Simulation summary

AlGa3N4, sheet by DFT-r2SCAN (remark: doubtful: the cell and its end members may not have kept one structure) → E_mix (reference: AlN and GaN sheets of the same type) 2.141 meV/atom